Computed values

With HSE06, we obtain for CsSr2O6I [R3] a theoretical energy band gap of 4.13 eV.